Simulation summary

- CuAg5 in C2/m, pH: 0: r²SCAN r²SCAN hydrogen adsorption potential -0.10 V, electrosorption valency γ_H calculated with the r2SCAN functional 0.90, potential for electrochemical adsorption of OH at the r²SCAN level 0.11 V, DFT-r2SCAN electrosorption valency of *OH -1.2